Y:HfO2 in the antipolar Pbca phase, 6.25 cation% Y, with compensating V_O on 1.56% of O sites, in-plane lattice fixed to the polar phase's (001) plane at +1% biaxial strain, most stable orientation of this phase, one Hf30Y2O63 special quasirandom structure by GGA-PBEsol (remark: not checked against measurements) => energy difference from the polar Pca2_1 film, E − E_film(Pca2_1) -13.7 meV per formula unit
Al-doped polar orthorhombic Hf0.5Zr0.5O2 (Pca2₁) with Al on 12.5% of cation sites and charge-compensating vacancies on 3.12% of O sites, in-plane lattice fixed to the polar phase's (111) plane at 0% biaxial strain, most stable orientation of this phase, one Hf14Zr14Al4O62 special quasirandom structure by HSE06 on r²SCAN+rVV10 geometries (remark: not checked against measurements; the polar phase is strongly distorted; a more distorted form of the stress-free polar phase is lower; the best-oriented polar phase is strongly distorted) => energy difference from the polar Pca2_1 film, E − E_film(Pca2_1) 0.0 meV per formula unit